Crystal, Case, Method, Remark, Lower limit of log10 of the uptake rate on Cu(111) over that on H-terminated cristobalite (150 °C), Lower limit of log10 of the uptake rate on Cu(111) over that on H-terminated cristobalite (250 °C), Lower limit of log10 of the uptake rate on Cu(111) over that on H-terminated cristobalite (350 °C), Upper limit of log10 of the uptake rate on Cu(111) over that on H-terminated cristobalite (150 °C), Upper limit of log10 of the uptake rate on Cu(111) over that on H-terminated cristobalite (250 °C), Upper limit of log10 of the uptake rate on Cu(111) over that on H-terminated cristobalite (350 °C)
bare Cu(111) versus α-cristobalite SiO2(101) with 4.9 Si-H per nm², "initial uptake of HfCl4 with no inhibitor, precursor at 10 Pa", transition-state theory on optB88-vdW//r²SCAN+rVV10 (no better than guessing on published processes), "r2SCAN+rVV10 missed its lab check on sticking probabilities; first steps on ideal surfaces, not a film's selectivity; the limits are for a further step that takes 1 s or no time; this approach missed its lab check on selectivity", 5, 1.9, -0.3, 25.2, 23.7, 22.7